Calculated properties

Crystal & Space group & Case & Functional & Remark & Result \\
\hline
Mn5 Si1 & Cmmm & (010) slab, top layer 2 Mn, then 2 Mn and Si and, on the other side, top layer Mn, then Si & r2SCAN & - & mean surface energy 1.77 J/m²; mean tensile surface stress averaged over directions 0.8 N/m \\
Ba2 Nb5 O9 & P4/mmm & Zn in dilute solid solution & r2SCAN & it replaces Nb & heat of solution at saturation 1.47 eV; change of volume -1.4 Å³ per solute atom \\